| crystal | system | theory | remark | Ga 2p3/2 XPS peak position on a binding-energy scale zeroed at the adsorbate-free surface's vacuum level and calibrated with one measured line [eV] |
|---|---|---|---|---|
| bare amorphous InGaZnO4 | surface Ga atom (bonded to 4 O, and to F of the adsorbate; 2.2 Å below the adsorbate-free surface's top heavy atom) beside intact adsorbed SiF4, coverage 0.86 per nm² | r2SCAN ΔSCF on r2SCAN+rVV10 geometries | its lab check passed, but had no case like this; one small patch, and a learned potential made the glass; its calibration, in a metal, may not carry over | 1123.83 |